Simulation summary

Formula	Symmetry	System	Method	Remark	Result
4H-SiC	P63mc	Be on Si's site next to Ga on Si's site, in its lowest form at each charge	HSE06	the spin is unsure; it may have changed its form; not checked against measurements	ε(0/-1) − E$_{VBM}$ at -2% biaxial (001) strain 0.362 eV
Cl-for-Cu substitution at the coincidence-site-lattice interface of θ-CuAl$_{2}$(001) (Al-terminated) and TaN(0001) (WC-type, N-terminated)	-	solute coverage 1 atom per 1.08 nm², 3:15 coincidence cell, 15° rotation, TaN strained 0.1% and -3.7%	r²SCAN	not checked against measurements; an idealized interface, with no sites tried inside the TaN; the solute relaxes over 1 Å off that site	segregation energy from its most stable form, off the lattice sites beside an empty Cu site, in bulk CuAl2 (negative if bound) (most stable site) -2.52 eV
a bilayer of SnSSe (Se-Sn-S from the bottom) on ZrSe2 in AbC AbC stacking	-	sites lettered from the bottom, anions in capitals, strained to a common lattice	HSE06 on r²SCAN+rVV10 geometries	not checked against measurements	valence band edge E$_{v}$ at the zone centre relative to the vacuum above the top surface -6.434 eV; fraction of the VBM probability density in layer 1 from the bottom 99 %; fraction of the VBM probability density in layer 2 from the bottom 1 %; vacuum-aligned CBM at M (top-side vacuum reference) -5.419 eV; contribution of layer 1 from the bottom to the conduction band minimum 75 %; contribution of layer 2 from the bottom to the conduction band minimum 25 %
wurtzite gallium nitride	-	F$_{N}$-Li$_{Ga}$, charge 0, atom: N with 3 Ga at 1.88 to 1.90 Å and 1 Li at 1.97 Å, 2.0 Å from the defect	HSE06 ΔSCF on r²SCAN geometries	such values missed their lab check	N 1s core-level shift (CLS) referenced to the ideal bulk crystal -1.08 eV
AlAs (F-43m) with C on 3.12% of the Al sites (6.8×10²⁰ cm⁻³)	-	periodic array of neutral dopants, at the undoped r2SCAN lattice, no spin-orbit coupling	LAK on r²SCAN geometries	not checked against measurements	shift of the valence band maximum on doping, referenced to the host atomic cores 0.023 eV; valence-band-edge spectral weight after doping 97 %; percentage contribution of carbon to the valence band maximum (VBM) 0.6 %; VB edge exchange splitting (minority spin minus majority spin) 0.017 eV; host-core-aligned shift of the conduction band minimum (CBM) with doping -0.024 eV; CBM spectral weight 91 %
clean Ir(111)	-	band of the symmetric W-Cl stretch of Cl bonded to Ir and W (one mode per cell) at the reacting site after the step WCl5 → WCl4* + Cl*, cell covering 1.0 square nanometres	PBEsol	not checked against measurements; the product may have lower forms	IR band intensity per simulation cell (electric field along the surface normal) 0.5 km/mol
Cu in place of Si at the coincident-lattice interface between the Si-terminated (111) face of CoSi$_{2}$ and the (110) face of bcc Ta	-	1 solute per 1.22 nm², 5:8 surface unit cell match, twist angle 24.7°, Ta strain 0.5% and -1.5%	RPBE	the same calculation in r2SCAN missed its lab check; an idealized interface, with no sites tried inside the Ta; the conductor would break within itself first	Rice-Wang change in work of separation per solute atom, solute on the CoSi$_{2}$ fracture surface (negative if embrittling) 0.34 eV
the reaction Si3H8* → SiH3SiH2* + SiH3* on Si-terminated tetragonal WSi2(112) precovered with 14.5 Si per nm²	-	1.24 nm² cell	harmonic transition-state theory on optB88-vdW//rev-vdW-DF2	the same calculation in rev-vdW-DF2 missed its lab check on clean surfaces' barriers; an adsorbed state may be short-lived; the surface itself rearranges; the layer rearranges into a lower form than its reference; the search may have missed a lower arrangement of the layer	log10 of the backward rate constant in site⁻¹ s⁻¹ at 300 °C and unit coverages -12.4
initially bare GaAs(110), after adsorbing 1.5 F per nm²	-	reaction F(g) → F(surface), 1.35 nm² cell	rev-vdW-DF2//r²SCAN+rVV10	r2SCAN+rVV10 missed its lab check on metals; a rebuilt layer, which a real surface needn't reach	avg. reaction energy, zero to current coverage -4.29 eV
initially bare bixbyite Y2O3(111), after replacing 6.2 O per nm² by S	-	reaction O(surface) + 1/2 S2(g) → S(surface) + 1/2 O2(g), 1.94 nm² cell	rev-vdW-DF2//r²SCAN+rVV10	not checked against measurements; a rebuilt layer, which a real surface needn't reach	avg. reaction energy, zero to current coverage 1.82 eV
wurtzite GaN co-doped with Ca (8.33% of cation sites) and Ti (8.33% of cation sites)	-	(0001)-oriented film at -2% epitaxial strain, biaxial, one Ga$_{40}$Ca$_{4}$Ti$_{4}$N$_{48}$ special quasirandom structure, uniform switching through the hexagonal layered (h-BN-type) phase	HSE06 on r²SCAN+rVV10 geometries	not checked against measurements	ferroelectric switching barrier 567.5 meV per formula unit
an extra Ca atom in amorphous LaAlO3	-	charge +2, mean over cells	HSE06 on r²SCAN geometries	not checked against measurements; a learned potential made the glass	migration barrier over 10 Å from the lowest-energy site 2.99 eV
amorphous Al2O3 on amorphous InGaZnO4	-	Ga atom (bonded to 4 O at 1.89 to 2.01 Å and 1 S at 2.24 Å; bonded to the added S; 0.7 Å into the amorphous InGaZnO4 from the interface) at an O vacancy with added S (charge 0; 2.6 Å into the amorphous InGaZnO4 from the interface) in a stack	PBEsol ΔSCF on HSE06 geometries	atoms' shifts narrowly missed their lab check; one small model of the interface	ΔBE (Ga 2p, same atom, with defect minus without) 0.07 eV; Ga 2p initial-state shift referenced to the same atom without the defect 0.40 eV; core-hole screening contribution to the Ga 2p shift with respect to the same atom in the absence of the defect -0.33 eV
individual Zn atom on the (100) surface of Cu	-	unreacted with the surface	PBEsol	the same calculation in r2SCAN+rVV10 missed its lab check	adsorption energy relative to the isolated gas-phase atom (positive = exothermic) 1.63 eV
H-covered Ge(001)-2×1	-	reaction SnCl2(g) + H* → SnHCl2* (insertion in a surface bond) at a surface Sn atom next to Ge, 2.56 nm² cell	HSE06-D3(BJ)//r²SCAN+rVV10 with a ωB97M-V cluster correction	not checked against measurements	activation barrier relative to the adsorbed state 1.36 eV; TS energy vs. separated reactants 0.50 eV; reverse activation barrier E$_{a}$(rev) 1.41 eV; energetic span of the reaction path (largest rise from any state to a later one) 1.36 eV
B4 zinc oxide	-	Pd$_{Zn}$, charge +2, spin 1, about C3v symmetry, nucleus: O with 1 Pd at 2.00 Å and 3 Zn at 2.01 to 2.06 Å, 2.0 Å from the atom with the most spin, mean of 3 alike	PBEsol on HSE06 geometries	-	a$_{iso}$(¹⁷O) -17.5 MHz; anisotropic ¹⁷O hyperfine coupling constant b (A∥ = a + 2b) -10.8 MHz; oxygen-17 quadrupole coupling constant (QCC) -4.16 MHz; net spin within the atom's Voronoi cell 0.267 electrons
amorphous oxide of In and Zn in the atomic ratio 1:3	-	9 non-hydroxyl O atoms (those within 4 Å of the defect) at interstitial H (charge +1; as a hydroxyl; nearest metals Zn at 2.4 Å, Zn at 2.5 Å, In at 2.6 Å, In at 2.9 Å and Zn at 2.9 Å)	r²SCAN	not checked against measurements; a learned potential made the glass; includes a lasting rearrangement of the glass; without the cell's charged background, about 0.2 eV higher per unit of positive charge	mean initial-state chemical shift in O 1s binding energy with respect to the same sites in the defect-free host 0.01 eV
orthorhombic ordered Mg$_{0.5}$Zn$_{0.5}$O	Pmc2$_{1}$	Gd$_{Zn}$, ordered alloy, at the chemical-potential limit that minimizes the defect formation energy, μ_Gd = -4.45 eV and μ_Zn = 0 eV referenced to the elements	r²SCAN with HSE06 band edges	the host itself is unstable; the chemical potentials are unsure; the guest's 4f shell is frozen; not checked against measurements	defect formation energy of the +1 charge state for E$_{F}$ at the valence band edge -1.80 eV; E$_{form}$ (E$_{F}$ at midgap) 0.13 eV
Si→C substitution at the coincident-site-lattice interface of C54 TiSi$_{2}$(001) and TiN(111) with N termination	-	solute coverage of one atom per 1.38 nm², surface unit cells matched 7:19, relative rotation 4.2°, -3.1% and -3.6% strain on TiN, a < b < c setting	r²SCAN	not checked against measurements; an idealized interface, with no sites tried inside the TiN; the host has moments that may be an artifact; the conductor would break within itself first; the fracture surfaces are metastable	free-surface segregation energy from its most stable form, off the lattice sites beside an empty Si site, in bulk TiSi2 (negative if bound) (solute on the TiSi2 fracture surface) -3.10 eV
monoclinic ZrO2	P21/c	Hf on Zr's site next to Ti on Zr's site, charge 0	r²SCAN	-	net Bader charge of one oxygen atom located 3.0 Å from the centre of the defect -1.32 e; net Bader charge of one oxygen atom located 3.2 Å from the centre of the defect -1.33 e; net Bader charge of one oxygen atom located 3.5 Å from the centre of the defect -1.30 e; net Bader charge of one oxygen atom located 3.6 Å from the centre of the defect -1.23 e; net Bader charge of one oxygen atom located 3.7 Å from the centre of the defect -1.30 e; net Bader charge of one zirconium atom located 4.2 Å from the centre of the defect 2.66 e
interstitial chlorine in amorphous gallium zinc oxide (Ga:Zn = 1:5)	-	Fermi energy at E$_{C}$, chemical potential set by ½Cl$_{2}$	HISS	a learned potential made the glass; not checked against measurements	SD of E$_{form}$ over sites (charge state -1) 0.48 eV
non-crystalline SiC hydrogenated to 42 at.% H (cell formula Si$_{40}$C$_{44}$H$_{60}$)	-	reaction Si-Si + H2S → Si-SH + H-Si of one molecule with one Si-Si bond, one typical site, d(Si–Si) = 2.47 Å, attacked Si bound to 3 C + 1 Si, leaving Si to 3 C + 1 Si, ∠(attacked–leaving–neighbor) = 101°, 110°, 119°	transition-state theory on r²SCAN+rVV10	not checked against measurements; the glass is a bond-switching model; no tunnelling or back reaction	log10 prefactor (s⁻¹, incl. ZPE term, 900 °C) 13.5
SiH$_{2}$Cl$_{2}$* → SiH$_{2}$Cl* + Cl* on Si-terminated CoSi$_{2}$(111) with 9.0 Cl nm⁻² preadsorbed	-	1.12 nm² of surface per periodic cell	harmonic transition-state theory on r²SCAN+rVV10//rev-vdW-DF2	the same calculation in rev-vdW-DF2 missed its lab check on clean surfaces' barriers; the barrier may be too high, as the path starts above the reactants' lowest state; may include a further rebuilding of the surface	log₁₀ of the reaction probability per gas-surface collision at 300 °C, without blocking by the layer -32.0
amorphous mixed oxide of indium, gallium and zinc in the atomic proportions 1:3:6	-	O atom (bonded to 1 In, 1 Ga and 2 Zn at 1.86 to 2.21 Å), pristine, quenched model 6	r²SCAN with semicore states	such values missed their lab check; a learned potential made the glass	nuclear quadrupole coupling constant C_Q of ¹⁷O 1.52 MHz
bilayer of boron phosphide on WSSe (S-W-Se from the bottom) midway between AbA Bc and AbA Ca stacking	-	sites labeled bottom to top, uppercase for anions and lowercase for cations, strained to the same lattice parameter	HSE06-D3(BJ) on r²SCAN+rVV10 geometries	not checked against measurements	electrostatic potential jump from the vacuum below to the vacuum above 825.2 mV
one CH4 molecule on free-standing monolayer h-BN with a triangular 16-atom hole (ten B and six N) whose 12 rim atoms are replaced by O	-	relaxed defect has inequivalent sides, one taken as the top	rev-vdW-DF2 on r²SCAN+rVV10 geometries	r2SCAN+rVV10 missed its lab check on the few such cases measured	ΔE$_{ads}$ for physisorption on the top side, negative when bound -0.110 eV
cubic CdSe (cadmium selenide)	F$\bar{4}$3m	cleavage along the (100) plane, complementary Se- and Cd-terminated surfaces, initial interplanar distance 1.53 Å at the cleavage plane	r²SCAN	not checked against measurements	critical cleavage stress σ$_{c}$ for rigid separation 16.1 GPa; opening displacement at peak traction 0.97 angstrom
reaction Ni(dmap)2* → Ni(CH3N(CH3)CHCH(CH3)O)(dmap)* + H* on Ni/Si-terminated NiSi(111) precovered with 7.8 Ni per nm²	-	1.54 nm² cell, dmap: 1-dimethylamino-2-propoxide	rev-vdW-DF2	-	r(C···H) of the scissile bond in the transition structure 1.72 angstrom; ν‡ (magnitude of the imaginary frequency, fixed slab) 460 cm^-1; Q$_{ads}$^TS (Bader, net) -0.74 e; ZPE correction to E$_{a}$,fwd -0.18 eV
amorphous mixed oxide of indium, gallium and zinc in the atomic proportions 5:1:6	-	In atom (bonded to 5 O; to 6 O without the defect; 2.54 Å from the defect) at an O vacancy holding one H (charge +1; as H on metal; the missing O was bonded to 3 In; nearest metals In at 2.1 Å, In at 2.3 Å, In at 2.5 Å, Zn at 3.4 Å and In at 3.5 Å)	r²SCAN	such values missed their lab check, which had only other elements; a learned potential made the glass	¹¹⁵In quadrupolar coupling constant C_Q 305 MHz; η (EFG) 0.65
reaction Ti(CH3CH(CH3)O)4* → Ti(CH3CH(CH3)O)3(CH3C(CH3)O)* + H* on Si-terminated C54-TiSi2(111) precovered with 3.3 N(CH3)2 per nm²	-	1.82 nm² of surface per periodic cell	harmonic transition-state theory on optB88-vdW//rev-vdW-DF2	the same calculation in rev-vdW-DF2 missed its lab check on clean surfaces' barriers; may be too fast, as any rise to the separated fragments isn't counted	log10 of the forward rate constant in s⁻¹ at 200 °C -3.0; log10 of the forward rate constant in s⁻¹ at 300 °C -0.1; log10 of the forward rate constant in s⁻¹ at 400 °C 2.0; log₁₀ of the reaction probability per gas-surface collision at 300 °C, without blocking by the layer -8.7
BAs (space group F-43m) doped with 5.7×10²⁰ cm⁻³ C occupying 1.56% of the As sublattice	-	neutral dopants in a periodic supercell, undoped r2SCAN lattice parameters, without SOC	LAK on r²SCAN geometries	the same calculation in HSE06 missed its lab check	optical effective mass m*$_{opt}$ (undoped host, rigid bands, same hole concentration) 0.338 m₀; bare plasma frequency ω$_{p}$ of the pristine host under rigid-band p-type doping to the same carrier density 1.53 eV
α-cristobalite SiO$_{2}$(101) surface with 4.9 single silanol groups per nm²	-	band of the O-H stretch of hydrogen-bonded OH bonded to Si (the higher in wavenumber of 2 such; one mode per cell) at the reacting site after the step O-HfCl3* + HCOOH → O-HfCl2(O2CH)* + HCl (earlier: HfCl4 binds at O-H and loses Cl as HCl), cell covering 1.6 square nanometres	rev-vdW-DF2	not checked against measurements; the product may have lower forms	IR band intensity per simulation cell (electric field along the surface normal) 160 km/mol